{"formula": "titanium vanadium oxide (Ti₃VO₆)", "sg": "R3, rhombohedral", "xc": "PBEsol", "net moment [μB/atom]": 0.10}
{"formula": "NiAs-type scandium monotelluride", "sg": "P6₃/mmc, hexagonal", "case": "+2% equibiaxial strain in (112̄0)", "xc": "r²SCAN", "strain normal to the (11-20) plane [%]": -1.735}
{"formula": "InAl3As3P", "sg": "Pm", "xc": "PET-MAD-S 1.6 (machine-learned potential)", "energy of formation [eV/atom]": -0.55}
{"formula": "NaIn2GaI4", "sg": "P2/m", "case": "+1.5% uniaxial strain along [001]", "xc": "PET-MAD-S 1.6 (machine-learned potential)", "volume [Å³/atom]": 38.2}